Calculated properties

PBE0-D3(BJ)//ωB97X-D3(BJ) predicts that the gas-phase dissociative electron attachment e⁻ + AsCl2(OiPr) → AsCl(OiPr) + Cl⁻ (remark: not checked against measurements) has a thermochemical threshold Eth(0 K) of -0.13 eV.
r2SCAN-D4//ωB97X-D3(BJ) predicts that the gas-phase dissociative electron attachment e⁻ + MoCl5(NiPr2) → MoCl4(NiPr2)⁻ + Cl (remark: not checked against measurements) has a thermochemical threshold Eth(0 K) of -1.82 eV.